Calculated properties

an In vacancy with added 3 H near the interface of amorphous Al2O3 on amorphous In3GaZn2O8, 2.3 Å into the amorphous In3GaZn2O8 from interface 1; HSE06 hybrid DFT (remark: one site in one model; includes a wider rearrangement of the stack; not checked against measurements); E<sub>b</sub> (positive = bound) vs. 3 isolated interstitial H atoms 5.3 Å into a-In<sub>3</sub>GaZn<sub>2</sub>O<sub>8</sub>, E<sub>F</sub> at the VBM of a-In<sub>3</sub>GaZn<sub>2</sub>O<sub>8</sub>: -2.62 eV; interstitial-H binding energy (positive if bound) relative to 3 separate H_i 5.3 Å into amorphous In<sub>3</sub>GaZn<sub>2</sub>O<sub>8</sub>, Fermi energy at the a-In<sub>3</sub>GaZn<sub>2</sub>O<sub>8</sub> CBM: 1.48 eV